{"compound": "InGaZnO4 (amorphous, low density, 5.53 g/cm³)", "system": "O atom (bonded to 2 In and 1 Ga; 2.78 Å from the defect) at an O vacancy (charge +2; the missing O was bonded to 2 In and 2 Ga; nearest metals In at 2.3 Å, Ga at 2.5 Å, In at 2.6 Å, Ga at 3.0 Å and Ga at 3.3 Å)", "method": "r²SCAN", "remark": "such values missed their lab check; a learned potential made the glass", "¹⁷O quadrupolar coupling constant C_Q [MHz]": 5.62, "quadrupole asymmetry parameter η": 0.77}